Calculated properties

Within LDA, BaO2Ta (C2/m, No. 12) is found to have a density of states within about 0.2 eV of the Fermi energy of 0.877 states/eV per atom and a Fermi velocity averaged over the Fermi surface of 2.812 10⁵ m/s. Within r2SCAN, AlCNb2 MAX phase (P63/mmc, No. 194) (ε_[11-20] = +3.6%, uniaxial) is found to have a density of states within about 0.2 eV of the Fermi energy of 0.378 states/eV per atom, a strain energy per atom of 13.96 meV/atom and a σ (uniaxial, tension positive) of 8.321 GPa. Nb5W4 (I4/mmm, No. 139) was studied in BLYP, where its density of states within about 0.2 eV of the Fermi energy equals 0.719 states/eV per atom. Within mBEEF, As2Ga4NP (R3m, No. 160) (under 7.5 GPa pressure) is found to have a density of states within about 0.2 eV of the Fermi energy of 0.051 states/eV per atom.